DFT results

BaErFe4O7 [C2] / r2SCAN+U shifted to the HSE06 gap / n(0) 2.14 / high-frequency dielectric constant 4.59 / refractive index at 589 nm 2.67 / static electronic birefringence 0.282 / 589 nm birefringence 1.506 / direct absorption onset at α = 1 μm⁻¹ 2.05 eV
Sc3PtAl3Sn2 [P-62m] / r2SCAN meta-GGA / single-crystal elastic constant C11 150 GPa / single-crystal elastic constant C12 63.2 GPa / single-crystal elastic constant C13 63.9 GPa / single-crystal elastic constant C33 185 GPa / single-crystal elastic constant C44 73.6 GPa